DFT results

At the BLYP level, monoclinic Sr4AsBr5 [C2/m, monoclinic] shows a hole mass (harmonic mean over directions) of 0.856 m_e.